Calculations on an O atom (bonded to 3 In at 2.04 to 2.10 Å) in In-Ga-Zn oxide (amorphous, 3:2:1 metal atomic ratio) (sample 5, generated by quenching, no defect introduced) with HSE06 on r2SCAN geometries (remark: such values missed their lab check; a learned potential made the glass) yield a quadrupole coupling C_Q of ¹⁷O of 5.55 MHz. With HSE, we obtain for an N dangling bond (backed by two Si) with added F near the interface of Si3N4 on Si(001) (4.1 Å into the amorphous Si3N4 from interface 2) (remark: one site in one model; the site was built around H, so may be tight; a lower structure may be missing; not checked against measurements) a binding energy (positive if bound) relative to a free F atom (charge 0 before and after) of 1.66 eV, a binding energy (positive if bound) relative to a free F atom (Fermi level at the VBM of Si) of 1.38 eV, a binding energy (positive if bound) relative to a free F atom (Fermi level at mid-gap of Si) of 0.82 eV and a binding energy (positive if bound) relative to a free F atom (Fermi level at the CBM of Si) of 0.25 eV. Calculations on a Pca2_1 HfO₂ (010) slab in vacuum (6 cation layers) (polar axis c, 2×1 cell, bare, doped with 2 Al for Hf and 1 O vacancy per 53 Å² cell, dopants in the outermost cation layer at the face with the higher vacuum level before doping) with one-shot HSE06 on r2SCAN+rVV10 orbitals and geometries (remark: not checked against measurements; the k-mesh can miss a band edge) yield an ionisation energy (face with the higher vacuum level before doping) of 8.61 eV, an ionisation energy (face with the lower vacuum level before doping) of 8.85 eV, an electron affinity (face with the higher vacuum level before doping) of 3.05 eV, an electron affinity (face with the lower vacuum level before doping) of 3.29 eV and a theoretical band gap (counting any surface states) of 5.56 eV. With detailed balance with unit sticking on rev-vdW-DF2, we obtain for CH3CH(CH3)NCCH2 adsorbed on Ni/Si-terminated NiSi(010) (axes b < a < c) (remark: this method missed its lab check on binding energies) a log10 of the desorption rate constant in s⁻¹ (200 °C) of -10.9, a log10 of the desorption rate constant in s⁻¹ (300 °C) of -5.6 and a log10 of the desorption rate constant in s⁻¹ (400 °C) of -2.0. Calculations on an O vacancy (charge +1; the missing O was bonded to 2 Ga and 2 Zn; nearest metals Zn at 1.8 Å, Zn at 1.8 Å, Ga at 2.1 Å, Ga at 2.4 Å and Ga at 3.5 Å) in amorphous Ga-Zn oxide (Ga:Zn = 2:1) with LAK on r2SCAN geometries (remark: not checked against measurements; a learned potential made the glass; this form is never the stable one in HSE06) yield a standard deviation of the whole ESR pattern from In, Ga and H hyperfine splittings of 3.4 mT, a standard deviation of the whole ESR pattern from In, Ga and H hyperfine splittings (without the nucleus that adds most) of 2.8 mT and a participation ratio of the spin (as a share of a cell of about 170 atoms) of 0.049. With HISS, we obtain for N on Si's site near the interface of SiO2 on Si(001) (model 3) (at a depth of 3.9 Å in the Si from interface 1) (remark: one site in one model; shallow levels aren't counted) a stable charge with the Fermi level at the VBM of Si of 1 e and a stable charge with the Fermi level at the CBM of Si of -1 e. With r2SCAN on HSE06 geometries, we obtain for Ge-site Zn (Zn_{Ge}) in argutite (GeO₂) (charge -1, spin 1/2, about D2h symmetry, nucleus: Zn with 6 O at 1.95 to 2.02 Å, part of the defect and with the most spin) a quadrupole coupling eQVzz/h of ⁶⁷Zn of -37.6 MHz and a net spin on the atom (in its Voronoi cell) of 0.188 electrons. Calculations on the vacancy-Zn pair (Vac_{As}–Zn_{Ga}) in GaAs (total spin moment of 0 μB in the +2 charge state and 1 μB in the +1 charge state) with HSE06 + one-dimensional multiphonon theory (remark: one charge is never the lowest (negative U); such values missed their lab check badly, and real capture can be far faster) yield a direct multiphonon capture cross-section at 300 K (hole capture at charge +1) of 6.7e-16 cm², a direct multiphonon capture cross-section at 150 K (hole capture at charge +1) of 5.4e-16 cm², a direct multiphonon capture cross-section at 450 K (hole capture at charge +1) of 6.6e-16 cm², a direct multiphonon capture coefficient at 300 K (hole capture at charge +1) of 1e-08 cm³/s and an activation energy of the capture cross-section near 300 K (hole capture at charge +1) of 0.00 eV.